Simulation summary

amorphous Ga-Zn oxide (Ga:Zn = 1:2), 48 Zn atoms, defect-free, quenched sample 3
functional: r²SCAN with semicore states
remark: such values missed their lab check; a learned potential made the glass
average magnitude of the ⁶⁷Zn quadrupole coupling constant C_Q over all Zn atoms: 22.4 MHz
average magnitude of C_Q(⁶⁷Zn) for the 38 Zn atoms bonded to 4 O: 23.0 MHz
average magnitude of C_Q(⁶⁷Zn) for the 10 Zn atoms bonded to 5 O: 20.1 MHz

amorphous phase of In-Ga-Zn-O with 2:3:1 cation stoichiometry, 12 Zn atoms, defect-free, quenched sample 6
functional: r²SCAN with semicore states
remark: such values missed their lab check; a learned potential made the glass
average magnitude of the ⁶⁷Zn quadrupole coupling constant C_Q over all Zn atoms: 23.8 MHz
average magnitude of C_Q(⁶⁷Zn) for the 9 Zn atoms bonded to 4 O: 21.8 MHz